Simulation summary

monoclinic Ga₂In₄As₅P (space group Cm); PBEsol (remark: doubtful: it relaxed to a cell whose proportions differ from the given one's by over 8%); mixing enthalpy with respect to Imm2 In₂GaP₃ and Imm2 In₂GaAs₃: 5.258 meV/atom